a free pair of neutral vanadium and mercury atoms (lowest state identified, spin-unrestricted SCF) was studied in scalar-relativistic LDA (remark: unlike r2SCAN's), where its net unpaired electron count at an internuclear distance of 0.4 Å equals 1 and its net unpaired electron count at an internuclear distance of 0.6 Å equals 1.
Within r2SCAN+rVV10//rev-vdW-DF2, the reaction CH3CCHCCH* → CH2CCHCCH* + H* on Mo(321) (remark: not checked against measurements) is found to have a reaction energy at infinite separation of the adsorbed species of -0.27 eV.
Within RPBE, an O vacancy close to the o-Hf0.5Zr0.5O2(100)/a-SiO2 heterointerface (0.7 Å into the orthorhombic Hf0.5Zr0.5O2 from interface 1, total charge 0, reaction: the O vacancy + H2 → 2 H on its cations) (remark: one path at one site in one model; the start was held apart, and is no minimum; the H2 is bound to the site; not checked against measurements) is found to have a relative energy of the initial state (zero: separated neutral site and H2 gas molecule) of 0.99 eV.
A top Co atom (originally bonded to 5 Cl) carrying 1 OCH3 (the surface has 1 Cl fewer) on CoCl2(10-14) facet (simulation cell with a 1.49 nm² cross-section parallel to the surface) was studied in r2SCAN+rVV10, where its atomic charge of Co from Bader analysis equals 1.24 e, its summed ligand Bader charge equals -0.64 e, its outward movement of the Co atom equals -0.07 Å, its shortest cobalt–surface bond length equals 2.31 Å and its Nb(Co–surface), remaining equals 4.
gaseous Al(O)H⁺ (doublet, cation of: hydridooxoaluminium) was studied in ωB97X-D3(BJ), where its d(Al–O) equals 1.706 Å, its d(Al–H) equals 1.543 Å and its H-Al-O bond angle equals 180 degrees.
solid Sn4(C5H2F6O4)2 (C5H2F6O4 has SMILES [O-]C([O-])(CC([O-])([O-])C(F)(F)F)C(F)(F)F) (crystal of discrete molecules packed in I41/a, 2 f.u. in the primitive cell) was studied in rev-vdW-DF2, where its ⟨Sn–O⟩ equals 2.194 Å, its closest approach of fluorine atoms in different molecules equals 2.84 Å, its shortest intermolecular F···H distance equals 2.63 Å, its closest approach of carbon atoms in different molecules equals 3.72 Å and its shortest intermolecular Sn···F distance equals 3.03 Å.
anatase TiO2 with 1 Sn for Ti in 8 formula units ((101) film at 0% biaxial strain, space group P-42m, the ideal anatase cell's axes, single domain at 0 K and fixed strain) was studied in DFT-LDA (remark: the same calculation in r2SCAN+rVV10 missed its lab check), where its large-signal out-of-plane permittivity over ±1 MV/cm equals 45.5, its polarisation response to a 1 MV/cm field normal to the film, in the less polarisable sense equals 3.92 μC/cm² and its dielectric energy storage density under 1 MV/cm perpendicular to the film for the stiffer field sign equals 1.93 J/cm³.
Within rev-vdW-DF2, an ordered monolayer of the sulfonic acid C4H10O3S (R-SO3H → RSO3* + H*, R = butyl, H* on a surface anion) on clean (0001) facet of α-phase Al2O3 (3.41 molecules/nm², 2 per cell) (remark: not checked against measurements) is found to have a SAM formation energy per molecule vs the unfunctionalized surface and gas-phase precursor (negative if exothermic) of -3.16 eV and an area-normalised energy of reaction between the uncoated substrate and the vapour (negative when exothermic) of -10.8 eV/nm².
Within r2SCAN meta-GGA, Zn/Hf co-substituted wurtzite GaN with cation-site fractions of 8.33% Zn and 8.33% Hf (zero pressure, one Ga40Zn4Hf4N48 SQS) (remark: the same calculation in r2SCAN+rVV10 missed its lab check) is found to have an in-plane optical dielectric constant (perpendicular to c) of 5.64 and an ε∞ parallel to c of 5.86.
Within r2SCAN-D4//ωB97X-D3(BJ), the gas-phase dissociative ionization e⁻ + SiMe2F2 → SiMeF2⁺ + CH3 + 2 e⁻ (remark: not checked against measurements) is found to have a thermodynamic threshold energy at 0 K of 11.65 eV.
Within ωB97M-V/C-PCM//B3LYP-D4, H2O2 + GeHF2(GeH3) → H2O + GeF2(OH)(GeH3) (in water) (non-ionized species at 1 mol·L⁻¹ in pure water, solvent not modeled explicitly) (remark: checked against only a few measurements) is found to have a G(products) − G(reactants) at 25 °C of -380.3 kJ/mol.
hydroxylated monoclinic HfO2(001), with 7.6 bridging OH per nm², after replacing 5.7 OH per nm² by F (simulation cell with a 1.05 nm² cross-section parallel to the surface) was studied in HSE06//r2SCAN+rVV10, where its VBM position of the slab on the absolute vacuum scale equals -8.71 eV and its LUMO energy of the slab with respect to the vacuum level equals -2.75 eV.